r2SCAN gives monoclinic Tm₁₉S₂₄ (C2/m) a formation energy from the elements of -2.3 eV per atom.
r2SCAN+rVV10 predicts that trigonal Nb₃TeIBr₃Cl₃ (P3̄m1) has a formation energy from the elements of -1.2 eV per atom.